Computed values

Task: estimate the r²SCAN result for a (010) slab of La2S3 (C2/m) (18.9-Å-thick slab).
Answer: valence band maximum below the vacuum level 5.15 eV

Task: estimate the HSE12 result for a (001) slab of InSc3N4 (Pmmn) (12.7-Å-thick slab).
Answer: computed direct band gap 0.994 eV

Q: What does r²SCAN give for Cs3KHf4Te8 (R3m)?
A: The density of states N(E) averaged over approximately EF ± 0.4 eV is 0.483 states/eV per atom and the KHfTe2–CsHfTe2 mixing energy (R3m endmembers as reference) is 8.772 meV atom⁻¹.

Task: estimate the HSE result for Al2CS (I-42d).
Answer: cell parameter a 5.011 angstrom, c lattice constant 9.669 angstrom, ρ 2.682 g/cm3, average nearest-neighbor distance ⟨dNN⟩ 2.059 angstrom and shortest nearest-neighbor distance 1.951 angstrom

Task: estimate the GGA-PBEsol result for a (11-20) slab of Er2O2Se (P-3m1) (3.7-Å-thick slab).
Answer: valence band maximum below the vacuum level 4.76 eV

Q: What does r²SCAN give for a (110) slab of Ru2MoNb3 (P4/mmm) (9.0-Å-thick slab) (remark: doubtful)?
A: The density of states N(E) averaged over approximately EF ± 0.2 eV is 0.803 states/eV per atom.

Task: estimate the optPBE-vdW result for AlGa4P3Sb2 (Cm) (remark: doubtful: it includes the strain energy of another functional's geometry).
Answer: enthalpy of formation -0.31 eV per atom

Q: What does HSE give for a (100) slab of Ni5Pt4 (I4/mmm) (3.9-Å-thick slab) (remark: doubtful: it includes the strain energy of another functional's geometry)?
A: The surface energy per unit area is 1.80 J m-2.

Q: What does HSE give for the point defect Si(Ga) in AlGaAg2O4 (I-4) (1 of 4 replaced) (remark: doubtful: it includes the strain energy of another functional's geometry)?
A: The energy of substitution is -2.56 eV.

Task: estimate the GGA-PBEsol result for the point defect Ge(Fe) in epsilon-FeSi (P213) (1 of 16 replaced).
Answer: cell parameter a 4.430 angstrom, avg. dopant–NN distance (13 neighbors) 2.587 angstrom and per-atom volume change ΔV/V0 1.803 %

Task: estimate the r2SCAN+D3(BJ) result for Al2In2SSe3 (Pm).
Answer: directional harmonic mean hole mass ⟨1/mh*⟩⁻¹ 0.421 mₑ, Voigt–Reuss–Hill shear modulus 16.99 GPa, isotropic Young's modulus in the Voigt–Reuss–Hill (VRH) scheme 42.53 GPa and Poisson's ratio (Hill) 0.251

Q: What does r²SCAN give for LaYBiSc3O9 (Cm)?
A: The computed band gap Eg is 3.59 eV.

Task: estimate the r²SCAN result for the neutral point defect N(i) in InSc2YN4 (Pmmm) (32-atom supercell).
Answer: maximum displacement of a host atom from its unrelaxed position 0.642 angstrom

Q: What does PET-OMat-S (machine-learned potential) give for a (10-11) slab of Fe6ZrGe6 (P6/mmm) (11.3-Å-thick slab) (remark: not the ground state)?
A: The surface energy per unit area is 1.34 J m-2.

Q: What does HSE give for the point defect Al(Zn) (site 1 of 2) in willemite-type Zn2GeO4 (1 of 12 replaced) (remark: doubtful: it includes the strain energy of another functional's geometry)?
A: The energy of substitution is -1.89 eV.

Task: estimate the HISS result for a neutral V interstitial in VNbO4 (Pmma) (24-atom cell).
Answer: total spin magnetic moment of the cell 11 μB and maximum local spin moment 2.281 μB

Task: estimate the HSE result for the point defect Pd(Ta) (site 2 of 2) in TaSe3 (P21/m) (1 of 8 replaced).
Answer: density of states N(E) averaged over approximately EF ± 0.4 eV 0.174 states/eV per atom

Q: What does GGA-PBEsol give for Rh2CoFeAs4 (Cc)?
A: The density of states N(E) averaged over approximately EF ± 0.4 eV is 0.470 states/eV per atom and the CoRhAs2–FeRhAs2 mixing energy (Pmn21 endmembers as reference) is -6.455 meV atom⁻¹.

Q: What does r²SCAN give for the point defect Y(La) in FeLa2LiO6 (R-3) (1 of 8 replaced) (remark: not the ground state)?
A: The energy of substitution is 0.40 eV.

Q: What does r2SCAN-L give for a neutral In interstitial in IrIn2 (Fm-3m) (24-atom cell, Ir-rich) (remark: doubtful: it includes the strain energy of another functional's geometry)?
A: The formation enthalpy is 1.79 eV.

Task: estimate the HISS result for a (100)-oriented slab of ScNaK2F6 (about 12 Å thick, with chlorine in place of the outermost fluorine).
Answer: computed direct band gap 6.484 eV

Task: estimate the vdW-DF-cx result for the neutral point defect Pb(Se) (site 2 of 2) in Pb4Se3Te (I4/mmm) (40-atom cell, μi = μi(pure element)) (remark: doubtful: it includes the strain energy of another functional's geometry).
Answer: formation enthalpy 2.72 eV

Task: estimate the DFT-LDA result for In2AuPd (P4/mmm) (remark: doubtful).
Answer: density of states N(E) averaged over approximately EF ± 0.4 eV 0.278 states/eV per atom

Q: What does PET-OMat-S (machine-learned potential) give for Ni5V4 (I4/mmm)?
A: The Voigt–Reuss–Hill shear modulus is 66.23 GPa, the isotropic Young's modulus in the Voigt–Reuss–Hill (VRH) scheme is 178.7 GPa, the c11 is 280.8 GPa, the c12 is 132.1 GPa, the c13 is 175.6 GPa and the c33 is 245.0 GPa.

Q: What does GGA-PBEsol give for Ni3PtRu3Ge4 (P3m1)?
A: The density of states N(E) averaged over approximately EF ± 0.4 eV is 0.723 states/eV per atom.

Q: What does optB88-vdW give for a sheet of Sn2Se3Te (Pm) (1 layer) (remark: doubtful)?
A: The conduction band minimum below the vacuum level is 5.63 eV.

Q: What does HISS give for a (110) slab of NbK3Se2Te2 (Fmm2) (16.2-Å-thick slab)?
A: The computed band gap Eg is 2.37 eV.

Q: What does HISS give for a (10-10) slab of Sn3Pb3S2Se4 (P-3m1) (10.9-Å-thick slab)?
A: The computed band gap Eg is 0.95 eV.

Q: What does MACE-MPA-0 (machine-learned potential) give for the neutral point defect V(Ni) in AlNiTi2 (P4/mmm) (32-atom cell, μi = μi(pure element))?
A: The formation enthalpy is 1.51 eV.

Task: estimate the HSE result for the neutral point defect V(S) (site 1 of 2) in a sheet of Sn2S3Te (36-atom supercell).
Answer: computed largest gap near EF 0.663 eV and computed gap between the highest occupied and lowest unoccupied levels 0.663 eV

Task: estimate the HSE result for Pb2Mo6Nb6SiGe (R3).
Answer: computed band gap Eg 0.00 eV

Task: estimate the HISS result for Fe substituting for Al (5-fold site) in La2CuGa4Al3 (C222) (1 in 9).
Answer: density of states N(E) averaged over approximately EF ± 0.4 eV 0.209 states/eV per atom, spin polarisation of the electronic states near the Fermi level 2.45 %, total spin magnetic moment of the cell 2.687 μB and maximum local spin moment 2.805 μB